Calculated properties

diffusion of the pair of substitutional P and a vacancy on Al sites along the Σ5 (310)[001] symmetric tilt grain boundary in CsCl-type IrAl was studied in PBEsol (remark: not checked against measurements), where its energy change on moving the defect from bulk IrAl to the boundary (negative if energetically favourable) equals -1.54 eV.